First-principles data

[rev-vdW-DF2] reaction Ru(acac)3(g) + 3/2 CH3CH2OH(g) → Ru(s) + 3/2 CH3CHO(g) + 6 C2H4(g) + 3 CO2(g), acac: acetylacetonate (remark: this method missed its lab check, putting depositions too far uphill): electronic contribution to the reaction energy = 4.33 eV, reaction free energy at 200 °C with each gas at 1 bar = -2.30 eV, reaction free energy at 300 °C with each gas at 1 bar = -3.54 eV, reaction free energy at 400 °C with each gas at 1 bar = -4.76 eV
[r²SCAN+rVV10//rev-vdW-DF2] the reaction 4 CoAl(s) + Co(acac)3(g) → 2 Al2O3(s) + 5 Co(s) + 39/4 C(s) + 21/4 CH4(g), acac: acetylacetonate (remark: this method missed its lab check, putting depositions too far uphill): electronic contribution to the reaction energy = -20.88 eV, reaction free energy at 200 °C with each gas at 1 bar = -23.10 eV, reaction free energy at 300 °C with each gas at 1 bar = -23.48 eV, reaction free energy at 400 °C with each gas at 1 bar = -23.82 eV